First-principles data

compound  space group  method  remark  formation energy [eV per atom]
stannite ZnCu₂GeSe₄  I4̄2m  TM  doubtful: it includes the strain energy of another functional's geometry  -0.26
orthorhombic La₄ZnMgN₄  Cmmm  rev-vdW-DF2  doubtful: it includes the strain energy of another functional's geometry  -1.11
rhombohedral SnRbAs  R3m  RPA@r²SCAN  -  -0.45
tetragonal GaCuTa₄  I422  LDA  doubtful: it includes the strain energy of another functional's geometry  -0.11